DFT results

compound & space group & method & result \\
\hline
KClF2 & P4/mmm & r2SCAN & ΔE$_{f}$ -1.77 eV per atom \\
PbCuO2Br & Cmmm & r2SCANh & theoretical bandgap energy 0.81 eV \\
LaI$_{3}$ & Cmcm & r2SCAN+rVV10 & volume 39.1 Å³/atom \\
LuOF & P4/nmm & DD-r2SCANH with spin-orbit coupling & DD-r²SCANH direct–fundamental gap difference E$_{g}$,dir − E$_{g}$ 0.18 eV \\